{"formula": "Cu2ZnSiS4", "sg": "Pmn21", "case": "I substituting for S (site 1 of 3), 3.12% I", "xc": "HSE06 hybrid DFT", "calculated largest energy gap near the Fermi level [eV]": 1.506, "calculated E_LUMO − E_HOMO [eV]": 0.933, "total magnetization of the cell [μB]": 1, "largest atomic spin magnetic moment [μB]": 0.257, "observed": "undoped Cu2ZnSiS4 (wurtz-stannite, Pmn21): band gap = 2.97 eV (300 K, indirect)"}
{"formula": "SbSeO", "case": "Te substitutional on Sb in a sheet, 1 out of 10", "xc": "mBEEF", "WF [eV]": 5.1}
{"formula": "β-dialuminium titanium pentaoxide", "sg": "Cmcm", "case": "Hf substitutional on Ti, 1 out of 6", "xc": "DD-r2SCANH", "calculated largest energy gap near the Fermi level [eV]": 6.095, "calculated E_LUMO − E_HOMO [eV]": 6.095}
{"formula": "scandium zirconium niobium carbide ScZr2NbC4", "sg": "Imma", "xc": "PET-OMAD-S (machine-learned potential)", "E_form [eV atom⁻¹]": -0.8}
{"formula": "VPtSe3Te", "sg": "Pm", "case": "ultrathin sheet, number of layers: 2", "xc": "TM", "near-Fermi-level density of states (DOS, window half-width ≈ 0.2 eV) [states/eV per atom]": 0.258, "spin polarization near E_F [%]": 60.19, "largest atomic spin magnetic moment [μB]": 1.181}
{"formula": "intermetallic RuPt", "sg": "P4/nmm", "case": "neutral Ru-on-Pt antisite defect, 36-atom simulation cell", "xc": "HSE06 hybrid DFT", "near-Fermi-level density of states (DOS, window half-width ≈ 0.4 eV) [states/eV per atom]": 0.720}
{"formula": "triclinic cupric tungstate", "case": "Ca substitutional on W, 1 out of 4", "xc": "r2SCAN+D3(BJ)", "remark": "not the ground state; doubtful: it includes the strain energy of another functional's geometry", "substitution energy [eV]": 5.6}
{"formula": "SrLaVO4", "sg": "Cmcm", "xc": "WC", "near-Fermi-level density of states (DOS, window half-width ≈ 0.4 eV) [states/eV per atom]": 0.297, "spin polarization near E_F [%]": 76.80, "largest atomic spin magnetic moment [μB]": 1.648}